alpha-quartz silica, complex of a substitutional Hf impurity at the Si site and a substitutional Zr impurity at the Si site (Hf$_\text{Si}$–Zr$_\text{Si}$), charge +1, spin 1/2, about C1 symmetry, nucleus: Zr with 6 O at 1.90 to 2.82 Å, part of the defect, 2.19 Å from the atom with the most spin
functional: r2SCAN on HSE06 geometries
C$_Q$(⁹¹Zr): -63.0 MHz
net unpaired spin inside the atomic Voronoi polyhedron: -0.020 electrons

wurtzite AlN [P63mc], S on N's site next to Zr on Al's site, charge 0, spin 1, about C3v symmetry, nucleus: Zr with 4 N at 2.12 to 2.46 Å and 1 S at 2.43 Å, part of the defect and with the most spin
functional: r2SCAN on HSE06 geometries
remark: not checked against measurements
C$_Q$(⁹¹Zr): -6.30 MHz

monoclinic zirconia, complex of a substitutional C impurity at the O site and a substitutional F impurity at the O site (C$_\text{O}$–F$_\text{O}$), charge 0, spin 1/2, on the O site with 4 Zr at a mean 2.21 Å and the O site with 3 Zr at a mean 2.09 Å, about C1 symmetry, nucleus: Zr with 5 O at 2.03 to 2.30 Å, 1 C at 2.20 Å and 1 F at 2.35 Å, 2.2 Å from the atom with the most spin
functional: DD-PBE0 on HSE06 geometries
remark: this charge is never the stable one; the sign means little, as η is near 1
C$_Q$(⁹¹Zr): -41.2 MHz

ordered Hf$_{0.5}$Zr$_{0.5}$O$_2$ [Pc], complex of a substitutional La impurity at the Zr site and a substitutional Ti impurity at the Hf site (La$_\text{Zr}$–Ti$_\text{Hf}$), polar orthorhombic phase, Hf and Zr in alternate (001) planes, charge 0, spin 1/2, about C1 symmetry, nucleus: Zr with 7 O at 2.03 to 2.29 Å, 2.17 Å from the atom with the most spin
functional: PBEsol on HSE06 geometries
remark: a lower, rearranged state exists
C$_Q$(⁹¹Zr): 34.5 MHz
net unpaired spin inside the atomic Voronoi polyhedron: -0.011 electrons

polar orthorhombic hafnium oxide [Pca2$_1$], complex of a substitutional Ta impurity at the Hf site and a substitutional Zr impurity at the Hf site (Ta$_\text{Hf}$–Zr$_\text{Hf}$), charge -1, spin 1, about C1 symmetry, nucleus: Zr with 7 O at 2.06 to 2.32 Å, part of the defect, 3.34 Å from the atom with the most spin
functional: PBEsol on HSE06 geometries
remark: not checked against measurements; the electron may be partly the host's own
C$_Q$(⁹¹Zr): 16.9 MHz

alpha-Al2O3 [R-3c], F on O's site next to Zr on Al's site, charge -1, spin 1/2, about C1 symmetry, nucleus: Zr with 5 O at 2.06 to 2.37 Å and 1 F at 2.11 Å, part of the defect and with the most spin
functional: PBEsol on HSE06 geometries
remark: not checked against measurements
C$_Q$(⁹¹Zr): -27.0 MHz

ZrSiO4 [I41/amd], F on O's site, charge 0, spin 1/2, about Cs symmetry, nucleus: Zr with 7 O at 2.06 to 2.28 Å and 1 F at 2.28 Å, 3.91 Å from the atom with the most spin
functional: PBEsol on HSE06 geometries
remark: not checked against measurements; this charge is never the stable one
C$_Q$(⁹¹Zr): -34.9 MHz